Computed values

α-Ta (110)/hcp Er (10-11) by r²SCAN+rVV10 → work of separation per unit area 3.13 J m-2, minimum distance across the interface d_min 3.00 Å, contact potential difference (CPD) 1.65 eV
Fm-3m Au(111) on Fm-3m LaP(100), fit 2 by r²SCAN+rVV10 (remark: this method failed a lab check: work of separation) → work of separation per unit area 1.57 J m-2
orthorhombic Mo2C (101)/hexagonal CaAgAs (0001) by r²SCAN+rVV10 (remark: this method failed a lab check: work of separation) → work of separation per unit area 2.74 J m-2
cubic AlSb (110)/cubic MgS (100), lattice match 2 by r²SCAN+rVV10 → work of separation per unit area 0.268 J m-2, minimum distance across the interface d_min 2.39 Å, dipole-induced potential shift at the interface 1.37 eV
Fm-3m Pb(111) on Fm-3m Cu(111), fit 4 by r²SCAN+rVV10 → work of separation per unit area 1.87 J m-2, minimum distance across the interface d_min 2.64 Å, contact potential difference (CPD) -1.09 eV
face-centered cubic Pt (100)/cubic RbH (100) by r²SCAN+rVV10 (remark: this method failed a lab check: work of separation) → work of separation per unit area 1.78 J m-2
face-centered cubic Ag (100)/monoclinic ZrSe3 (001) by r²SCAN+rVV10 (remark: this method failed a lab check: work of separation) → work of separation per unit area 1.01 J m-2
cubic ThO2 (110)/cubic AlP (110) by r²SCAN+rVV10 → work of separation per unit area 1.90 J m-2, minimum distance across the interface d_min 1.82 Å, dipole-induced potential shift at the interface -3.62 eV
tetragonal Ti5Te4 (100)/orthorhombic Ca2SiO4 (010) by r²SCAN+rVV10 (remark: this method failed a lab check: work of separation) → work of separation per unit area 0.665 J m-2
P63/mmc Nb2AlC(0001) on F-43m GaP(110) by r²SCAN+rVV10 (remark: this method failed a lab check: work of separation) → work of separation per unit area 3.45 J m-2
tetragonal BiOF (001)/α-SrTa2O6 (001) by r²SCAN+rVV10 → work of separation per unit area 0.989 J m-2, minimum distance across the interface d_min 2.14 Å, dipole-induced potential shift at the interface -0.248 eV
cubic Ge (110)/ReO3-type UO3 (110) by r²SCAN+rVV10 → work of separation per unit area 1.14 J m-2, minimum distance across the interface d_min 1.87 Å, dipole-induced potential shift at the interface -0.512 eV
InSe (0001) (P-6m2)/tetragonal BaSe3 (101) by r²SCAN+rVV10 → work of separation per unit area 0.287 J m-2, minimum distance across the interface d_min 3.21 Å, dipole-induced potential shift at the interface 0.326 eV
orthorhombic YSi (001)/cubic NbO (100) by r²SCAN+rVV10 → work of separation per unit area 2.52 J m-2, minimum distance across the interface d_min 2.42 Å, contact potential difference (CPD) -0.287 eV
orthorhombic Ni2Si (100)/monoclinic SrSiO3 (100), lattice match 2 by r²SCAN+rVV10 (remark: this method failed a lab check: work of separation) → work of separation per unit area 1.08 J m-2
Fm-3m SnF3(111) on R-3m Ba3Nb2O8(0001) by r²SCAN+rVV10 → work of separation per unit area 1.30 J m-2, minimum distance across the interface d_min 2.14 Å, dipole-induced potential shift at the interface 2.73 eV